formula; space group; theory; remark; result
ordered Cd₀.₅Hg₀.₅Se₀.₂₅Te₀.₇₅; P3m1; GGA-PBEsol; doubtful; "mean lattice thermal conductivity at 300 K 1.339 W/(m K); lattice thermal conductivity along the c axis at 300 K 1.247 W/(m K); mean lattice thermal conductivity at 300 K with a single isotope of each element 1.347 W/(m K)"
Ge₂Pb; P3̄m1; r²SCAN; -; density of states within about 0.2 eV of the Fermi level 0.125 states/eV per atom